Computed values

Task: estimate the transition-state theory on optB88-vdW//r²SCAN+rVV10 result for the reaction O-H* + Hf(NMe2)4 → O-Hf(NMe2)3* + HNMe2 (Hf(NMe2)4 = tetrakis(dimethylamido)hafnium) at a full inhibitor layer of p-toluidine (bound by toluidine + OH* → C7H8N* + H2O; 4.2 per nm²), less one molecule per cell, on amorphous HfO2 with 6.7×10¹⁴ OH/cm² (1.19 nm² cell, gas at 10 Pa) (remark: not checked against measurements; from a constrained structure, not a true saddle; one patch of a glass that a learned potential made; with estimated vibrations).
Answer: log₁₀ of the net reaction rate per surface site (s⁻¹) at 150 °C, side reactions ignored -27.3, log₁₀ of the net reaction rate per surface site (s⁻¹) at 250 °C, side reactions ignored -23.1 and log₁₀ of the net reaction rate per surface site (s⁻¹) at 350 °C, side reactions ignored -20.3